Relaxed structures from a DFT study of the reaction Sb2(g) → Sb2* (adsorption of a growth species) on clean InAs(111)B-2×2

They can include metastable forms and reference structures, such as a clean host or a free molecule. Learned potentials proposed many of the starting structures, and made any amorphous part.

A slab (As48H18In36Sb2), relaxed in r2SCAN+rVV10 with the first 45 atoms held:
104
Lattice="14.8993 0 0 7.4496 12.9031 0 0 0 27.5" pbc="T T F"
H 3.526 0.086 6
H 5.761 1.204 6
H 13.061 3.011 6
H 10.976 4.388 6
H 13.211 5.505 6
H 5.611 7.312 6
H 18.425 8.689 6
H 5.761 9.806 6
H 13.061 11.613 6
As 4.966 0 6.51
As 12.416 4.301 6.51
As 4.966 8.602 6.51
H 12.416 0 7.4
H 1.242 2.151 7.4
H 8.691 2.151 7.4
H 4.966 4.301 7.4
H 8.691 6.452 7.4
H 16.141 6.452 7.4
H 12.416 8.602 7.4
H 8.691 10.753 7.4
H 16.141 10.753 7.4
In 4.966 0 9.15
In 12.416 0 9.15
In 1.242 2.151 9.15
In 8.691 2.151 9.15
In 4.966 4.301 9.15
In 12.416 4.301 9.15
In 8.691 6.452 9.15
In 16.141 6.452 9.15
In 4.966 8.602 9.15
In 12.416 8.602 9.15
In 8.691 10.753 9.15
In 16.141 10.753 9.15
As 0 0 10.028
As 7.45 0 10.028
As 3.725 2.151 10.028
As 11.175 2.151 10.028
As 7.45 4.301 10.028
As 14.899 4.301 10.028
As 3.725 6.452 10.028
As 11.175 6.452 10.028
As 7.45 8.602 10.028
As 14.899 8.602 10.028
As 11.175 10.753 10.028
As 18.624 10.753 10.028
In 14.819 0.004 12.63
In 7.382 4.304 12.634
In 14.821 8.619 12.622
In 7.401 0.002 12.69
In 11.225 2.125 12.658
In 3.769 2.2 12.651
In 14.889 4.323 12.691
In 3.807 6.394 12.666
In 11.228 6.485 12.665
In 7.436 8.592 12.709
In 11.238 10.684 12.665
In 18.681 10.796 12.659
As 17.386 8.594 13.196
As 9.929 12.89 13.195
As 9.928 4.299 13.286
As 9.912 0.005 13.554
As 6.199 2.158 13.626
As 13.676 2.168 13.624
As 2.487 4.302 13.615
As 13.68 6.476 13.627
As 9.936 8.585 13.636
As 6.237 6.441 13.696
As 13.671 10.749 13.678
As 6.222 10.756 13.657
In 17.404 8.575 15.732
In 9.95 12.871 15.73
In 9.952 4.27 15.843
In 17.398 12.87 16.235
In 13.679 2.122 16.293
In 6.083 2.294 16.291
In 2.723 4.308 16.312
In 13.601 6.632 16.292
In 10.167 8.537 16.342
In 21.086 10.795 16.336
In 6.146 6.217 16.386
In 13.534 10.546 16.36
As 1.365 2.022 16.915
As 8.679 2.218 16.9
As 12.362 4.351 16.917
As 16.235 6.554 16.919
As 19.748 8.552 16.931
As 16.197 10.587 16.916
As 8.798 10.828 16.923
As 12.284 12.876 16.926
As 8.782 6.298 17.038
As 12.381 0.043 17.181
As 4.973 4.25 17.627
As 12.435 8.555 17.629
As 1.734 1.218 19.198
As 8.526 2.976 19.226
As 11.779 4.859 19.242
As 16.682 7.356 19.195
As 18.845 8.606 19.204
As 16.71 9.869 19.199
As 9.203 11.639 19.197
As 11.365 12.888 19.199
As 9.313 5.371 19.259
Sb 12.25 0.229 19.8
Sb 10.919 2.572 20.408

A slab (As48H18In36Sb2), relaxed in r2SCAN+rVV10 with the first 45 atoms held:
104
Lattice="14.8993 0 0 7.4496 12.9031 0 0 0 27.5" pbc="T T F"
H 3.526 0.086 6
H 5.761 1.204 6
H 13.061 3.011 6
H 10.976 4.388 6
H 13.211 5.505 6
H 5.611 7.312 6
H 18.425 8.689 6
H 5.761 9.806 6
H 13.061 11.613 6
As 4.966 0 6.51
As 12.416 4.301 6.51
As 4.966 8.602 6.51
H 12.416 0 7.4
H 1.242 2.151 7.4
H 8.691 2.151 7.4
H 4.966 4.301 7.4
H 8.691 6.452 7.4
H 16.141 6.452 7.4
H 12.416 8.602 7.4
H 8.691 10.753 7.4
H 16.141 10.753 7.4
In 4.966 0 9.15
In 12.416 0 9.15
In 1.242 2.151 9.15
In 8.691 2.151 9.15
In 4.966 4.301 9.15
In 12.416 4.301 9.15
In 8.691 6.452 9.15
In 16.141 6.452 9.15
In 4.966 8.602 9.15
In 12.416 8.602 9.15
In 8.691 10.753 9.15
In 16.141 10.753 9.15
As 0 0 10.028
As 7.45 0 10.028
As 3.725 2.151 10.028
As 11.175 2.151 10.028
As 7.45 4.301 10.028
As 14.899 4.301 10.028
As 3.725 6.452 10.028
As 11.175 6.452 10.028
As 7.45 8.602 10.028
As 14.899 8.602 10.028
As 11.175 10.753 10.028
As 18.624 10.753 10.028
In 14.803 0.02 12.623
In 7.379 4.305 12.625
In 14.759 8.458 12.635
In 7.436 0.003 12.692
In 11.246 2.104 12.664
In 3.78 2.216 12.653
In 14.813 4.422 12.717
In 3.788 6.4 12.665
In 11.385 6.479 12.667
In 7.422 8.601 12.692
In 11.237 10.713 12.659
In 18.679 10.791 12.655
As 2.474 0.008 13.175
As 9.95 4.323 13.162
As 17.35 8.594 13.162
As 9.944 8.57 13.522
As 6.22 2.157 13.647
As 17.361 4.303 13.589
As 13.7 10.722 13.588
As 6.222 10.763 13.646
As 17.39 12.901 13.603
As 13.688 2.175 13.65
As 6.226 6.445 13.665
As 13.673 6.454 13.942
In 2.472 0.023 15.705
In 9.91 4.317 15.691
In 17.381 8.631 15.692
In 9.967 8.612 16.182
In 13.632 10.73 16.236
In 10.159 0.011 16.289
In 13.557 1.926 16.313
In 6.111 2.353 16.313
In 2.728 4.277 16.267
In 6.087 6.263 16.336
In 20.987 10.938 16.312
As 4.823 0.041 16.888
As 1.306 2.045 16.905
As 8.748 2.26 16.861
As 12.238 4.215 16.915
As 8.739 6.326 16.91
As 16.307 6.561 16.907
As 19.743 8.612 16.867
As 16.233 10.651 16.914
As 8.734 10.894 16.878
As 12.373 8.655 17.22
In 13.705 6.375 17.413
As 4.962 4.291 17.618
As 19.855 12.887 17.617
As 1.775 1.228 19.169
As 9.107 3.026 19.154
As 11.312 4.196 19.183
As 9.221 5.527 19.176
As 16.788 7.352 19.178
As 18.901 8.679 19.159
As 16.686 9.834 19.178
As 9.232 11.631 19.157
As 11.385 12.879 19.165
Sb 12.241 8.826 19.859
Sb 13.582 6.559 20.292

A slab (As48H18In36Sb2), relaxed in r2SCAN+rVV10 with the first 45 atoms held:
104
Lattice="14.8993 0 0 7.4496 12.9031 0 0 0 27.5" pbc="T T F"
H 3.526 0.086 6
H 5.761 1.204 6
H 13.061 3.011 6
H 10.976 4.388 6
H 13.211 5.505 6
H 5.611 7.312 6
H 18.425 8.689 6
H 5.761 9.806 6
H 13.061 11.613 6
As 4.966 0 6.51
As 12.416 4.301 6.51
As 4.966 8.602 6.51
H 12.416 0 7.4
H 1.242 2.151 7.4
H 8.691 2.151 7.4
H 4.966 4.301 7.4
H 8.691 6.452 7.4
H 16.141 6.452 7.4
H 12.416 8.602 7.4
H 8.691 10.753 7.4
H 16.141 10.753 7.4
In 4.966 0 9.15
In 12.416 0 9.15
In 1.242 2.151 9.15
In 8.691 2.151 9.15
In 4.966 4.301 9.15
In 12.416 4.301 9.15
In 8.691 6.452 9.15
In 16.141 6.452 9.15
In 4.966 8.602 9.15
In 12.416 8.602 9.15
In 8.691 10.753 9.15
In 16.141 10.753 9.15
As 0 0 10.028
As 7.45 0 10.028
As 3.725 2.151 10.028
As 11.175 2.151 10.028
As 7.45 4.301 10.028
As 14.899 4.301 10.028
As 3.725 6.452 10.028
As 11.175 6.452 10.028
As 7.45 8.602 10.028
As 14.899 8.602 10.028
As 11.175 10.753 10.028
As 18.624 10.753 10.028
In 14.82 0.001 12.629
In 7.36 4.295 12.634
In 14.81 8.609 12.635
In 7.564 0 12.715
In 11.146 1.989 12.665
In 3.811 2.197 12.653
In 14.878 4.308 12.692
In 3.784 6.42 12.655
In 11.234 6.485 12.655
In 7.428 8.596 12.693
In 11.261 10.707 12.653
In 18.597 10.915 12.665
As 2.485 0 13.176
As 9.933 4.273 13.168
As 17.383 8.63 13.168
As 13.637 2.157 13.593
As 2.492 4.299 13.582
As 9.942 8.605 13.582
As 21.087 10.747 13.593
As 6.238 2.13 13.654
As 6.218 6.448 13.665
As 13.668 6.456 13.664
As 13.688 10.773 13.655
As 9.934 -0.001 13.871
In 2.508 0 15.706
In 9.957 4.307 15.697
In 17.408 8.596 15.698
In 13.651 2.114 16.241
In 21.101 10.789 16.241
In 6.066 2.351 16.318
In 2.705 4.316 16.261
In 6.105 6.251 16.333
In 13.554 6.653 16.334
In 10.155 8.586 16.26
In 13.516 10.552 16.318
As 4.841 0 16.914
As 1.35 2.047 16.88
As 8.708 2.346 16.93
As 12.281 4.326 16.922
As 8.761 6.35 16.859
As 16.211 6.552 16.859
As 19.731 8.577 16.923
As 16.158 10.556 16.931
As 8.8 10.855 16.879
As 12.479 0 17.253
In 9.838 0 17.471
As 4.933 4.308 17.616
As 12.382 8.595 17.616
As 3.901 0 19.177
As 1.738 1.246 19.158
As 9.151 3.176 19.194
As 11.352 4.319 19.187
As 9.248 5.669 19.156
As 16.698 7.233 19.156
As 18.802 8.584 19.188
As 16.601 9.726 19.195
As 9.188 11.656 19.158
Sb 20.15 12.901 19.891
Sb 10.069 -0.001 20.343

A slab (As48H18In36Sb2), relaxed in r2SCAN+rVV10 with the first 45 atoms held:
104
Lattice="14.8993 0 0 7.4496 12.9031 0 0 0 27.5" pbc="T T F"
H 3.526 0.086 6
H 5.761 1.204 6
H 13.061 3.011 6
H 10.976 4.388 6
H 13.211 5.505 6
H 5.611 7.312 6
H 18.425 8.689 6
H 5.761 9.806 6
H 13.061 11.613 6
As 4.966 0 6.51
As 12.416 4.301 6.51
As 4.966 8.602 6.51
H 12.416 0 7.4
H 1.242 2.151 7.4
H 8.691 2.151 7.4
H 4.966 4.301 7.4
H 8.691 6.452 7.4
H 16.141 6.452 7.4
H 12.416 8.602 7.4
H 8.691 10.753 7.4
H 16.141 10.753 7.4
In 4.966 0 9.15
In 12.416 0 9.15
In 1.242 2.151 9.15
In 8.691 2.151 9.15
In 4.966 4.301 9.15
In 12.416 4.301 9.15
In 8.691 6.452 9.15
In 16.141 6.452 9.15
In 4.966 8.602 9.15
In 12.416 8.602 9.15
In 8.691 10.753 9.15
In 16.141 10.753 9.15
As 0 0 10.028
As 7.45 0 10.028
As 3.725 2.151 10.028
As 11.175 2.151 10.028
As 7.45 4.301 10.028
As 14.899 4.301 10.028
As 3.725 6.452 10.028
As 11.175 6.452 10.028
As 7.45 8.602 10.028
As 14.899 8.602 10.028
As 11.175 10.753 10.028
As 18.624 10.753 10.028
In 14.82 0.001 12.629
In 7.361 4.295 12.634
In 14.809 8.608 12.634
In 7.564 0 12.714
In 11.147 1.99 12.665
In 3.81 2.198 12.653
In 14.878 4.307 12.693
In 3.784 6.419 12.655
In 11.234 6.485 12.656
In 7.429 8.596 12.692
In 11.261 10.707 12.653
In 18.597 10.913 12.665
As 2.486 0 13.176
As 9.933 4.274 13.169
As 17.382 8.629 13.168
As 13.637 2.157 13.595
As 2.492 4.299 13.582
As 9.942 8.605 13.583
As 21.087 10.746 13.591
As 6.239 2.13 13.654
As 6.218 6.448 13.664
As 13.668 6.455 13.666
As 13.688 10.772 13.654
As 9.934 -0.001 13.871
In 2.506 -0.001 15.706
In 9.958 4.306 15.699
In 17.405 8.591 15.698
In 13.649 2.11 16.244
In 21.097 10.788 16.24
In 6.065 2.35 16.317
In 2.704 4.317 16.263
In 6.105 6.249 16.332
In 13.555 6.649 16.338
In 10.153 8.587 16.261
In 13.514 10.55 16.317
As 4.84 -0.001 16.911
As 1.35 2.048 16.879
As 8.706 2.348 16.935
As 12.28 4.324 16.928
As 8.761 6.351 16.855
As 16.211 6.551 16.866
As 19.73 8.576 16.921
As 16.157 10.556 16.925
As 8.797 10.856 16.881
As 19.926 12.9 17.254
In 9.835 0 17.459
As 4.933 4.307 17.616
As 12.381 8.594 17.616
As 3.903 0.002 19.174
As 1.741 1.25 19.158
As 9.144 3.18 19.199
As 11.348 4.321 19.192
As 9.244 5.672 19.153
As 16.7 7.237 19.162
As 18.805 8.586 19.186
As 16.61 9.736 19.192
As 9.189 11.66 19.159
Sb 20.129 12.867 19.893
Sb 17.494 12.84 20.328

A slab (As48H18In36Sb2), relaxed in r2SCAN+rVV10 with the first 45 atoms held:
104
Lattice="14.8993 0 0 7.4496 12.9031 0 0 0 27.5" pbc="T T F"
H 3.526 0.086 6
H 5.761 1.204 6
H 13.061 3.011 6
H 10.976 4.388 6
H 13.211 5.505 6
H 5.611 7.312 6
H 18.425 8.689 6
H 5.761 9.806 6
H 13.061 11.613 6
As 4.966 0 6.51
As 12.416 4.301 6.51
As 4.966 8.602 6.51
H 12.416 0 7.4
H 1.242 2.151 7.4
H 8.691 2.151 7.4
H 4.966 4.301 7.4
H 8.691 6.452 7.4
H 16.141 6.452 7.4
H 12.416 8.602 7.4
H 8.691 10.753 7.4
H 16.141 10.753 7.4
In 4.966 0 9.15
In 12.416 0 9.15
In 1.242 2.151 9.15
In 8.691 2.151 9.15
In 4.966 4.301 9.15
In 12.416 4.301 9.15
In 8.691 6.452 9.15
In 16.141 6.452 9.15
In 4.966 8.602 9.15
In 12.416 8.602 9.15
In 8.691 10.753 9.15
In 16.141 10.753 9.15
As 0 0 10.028
As 7.45 0 10.028
As 3.725 2.151 10.028
As 11.175 2.151 10.028
As 7.45 4.301 10.028
As 14.899 4.301 10.028
As 3.725 6.452 10.028
As 11.175 6.452 10.028
As 7.45 8.602 10.028
As 14.899 8.602 10.028
As 11.175 10.753 10.028
As 18.624 10.753 10.028
In 14.84 0.023 12.629
In 7.362 4.303 12.629
In 14.804 8.598 12.628
In 7.403 0.006 12.695
In 11.231 2.113 12.659
In 3.798 2.206 12.658
In 14.886 4.327 12.698
In 3.791 6.397 12.659
In 11.239 6.503 12.66
In 7.431 8.599 12.705
In 11.244 10.699 12.659
In 18.657 10.787 12.658
As 2.496 0.001 13.209
As 9.925 4.305 13.214
As 17.367 8.586 13.214
As 9.916 0.001 13.571
As 13.678 2.166 13.644
As 2.49 4.298 13.612
As 9.936 8.605 13.613
As 21.109 10.781 13.629
As 6.225 2.162 13.677
As 6.221 6.449 13.676
As 13.664 6.459 13.68
As 13.674 10.745 13.674
In 2.557 0.002 15.743
In 9.945 4.271 15.75
In 17.336 8.539 15.749
In 13.745 2.164 16.323
In 2.725 4.336 16.304
In 10.168 8.562 16.305
In 6.265 10.653 16.29
In 17.331 12.827 16.263
In 6.099 2.319 16.365
In 6.122 6.226 16.354
In 13.572 6.636 16.369
In 13.511 10.558 16.352
As 1.416 2.041 16.94
As 8.768 6.321 16.904
As 19.702 8.53 16.908
As 8.837 10.857 16.905
As 8.752 2.259 16.956
As 12.285 4.314 16.959
As 16.194 6.52 16.959
As 16.153 10.552 16.95
As 12.328 12.896 16.957
As 12.365 0.075 17.219
As 4.962 4.289 17.64
As 12.399 8.588 17.64
As 1.825 1.23 19.22
As 9.211 3.055 19.226
As 11.377 4.301 19.229
As 9.209 5.576 19.186
As 16.794 7.283 19.206
As 18.914 8.809 19.211
As 16.655 9.78 19.228
As 9.035 11.681 19.208
As 11.385 12.797 19.208
Sb 20.736 11.392 19.326
Sb 11.903 0.847 19.707

A slab (As48H18In36Sb2), relaxed in r2SCAN+rVV10 with the first 45 atoms held:
104
Lattice="14.8993 0 0 7.4496 12.9031 0 0 0 27.5" pbc="T T F"
H 3.526 0.086 6
H 5.761 1.204 6
H 13.061 3.011 6
H 10.976 4.388 6
H 13.211 5.505 6
H 5.611 7.312 6
H 18.425 8.689 6
H 5.761 9.806 6
H 13.061 11.613 6
As 4.966 0 6.51
As 12.416 4.301 6.51
As 4.966 8.602 6.51
H 12.416 0 7.4
H 1.242 2.151 7.4
H 8.691 2.151 7.4
H 4.966 4.301 7.4
H 8.691 6.452 7.4
H 16.141 6.452 7.4
H 12.416 8.602 7.4
H 8.691 10.753 7.4
H 16.141 10.753 7.4
In 4.966 0 9.15
In 12.416 0 9.15
In 1.242 2.151 9.15
In 8.691 2.151 9.15
In 4.966 4.301 9.15
In 12.416 4.301 9.15
In 8.691 6.452 9.15
In 16.141 6.452 9.15
In 4.966 8.602 9.15
In 12.416 8.602 9.15
In 8.691 10.753 9.15
In 16.141 10.753 9.15
As 0 0 10.028
As 7.45 0 10.028
As 3.725 2.151 10.028
As 11.175 2.151 10.028
As 7.45 4.301 10.028
As 14.899 4.301 10.028
As 3.725 6.452 10.028
As 11.175 6.452 10.028
As 7.45 8.602 10.028
As 14.899 8.602 10.028
As 11.175 10.753 10.028
As 18.624 10.753 10.028
In 3.791 2.193 12.648
In 7.349 4.298 12.617
In 3.793 6.393 12.65
In 11.251 6.511 12.646
In 14.817 8.598 12.617
In 11.248 10.699 12.649
In 14.794 0.036 12.653
In 11.262 2.087 12.696
In 14.854 4.248 12.711
In 7.443 8.581 12.691
In 18.675 10.824 12.683
In 14.922 12.9 12.706
As 9.924 4.309 13.118
As 17.386 8.599 13.158
As 9.922 12.894 13.154
As 6.221 2.147 13.64
As 2.484 4.293 13.573
As 13.683 6.45 13.634
As 9.95 8.603 13.604
As 6.243 10.727 13.644
As 13.682 10.746 13.639
As 9.942 0.009 13.706
As 6.218 6.438 13.668
As 13.665 2.142 13.805
In 9.807 4.522 15.63
In 2.53 0.009 15.682
In 17.349 8.563 15.686
In 6.034 2.362 16.298
In 2.705 4.281 16.252
In 6.068 6.206 16.34
In 13.559 6.712 16.29
In 10.211 8.618 16.29
In 6.325 10.521 16.308
In 13.574 10.549 16.303
In 9.853 0.155 16.497
In 13.573 2.289 16.622
As 8.659 2.502 16.814
As 12.135 4.508 16.81
As 16.183 6.504 16.826
As 12.347 12.888 16.827
As 1.382 2.026 16.879
As 8.681 6.485 16.907
As 19.659 8.467 16.936
As 16.196 10.585 16.876
As 8.893 10.869 16.924
As 19.968 12.642 17.121
As 4.909 4.278 17.636
As 12.438 8.627 17.633
As 9.189 3.144 19.11
As 11.322 4.403 19.108
As 16.571 7.227 19.116
As 11.536 12.895 19.118
As 1.937 1.265 19.152
As 9.162 5.646 19.16
As 18.721 8.498 19.201
As 16.585 9.738 19.151
As 9.347 11.691 19.19
Sb 13.361 1.066 19.287
Sb 18.357 12.673 19.266
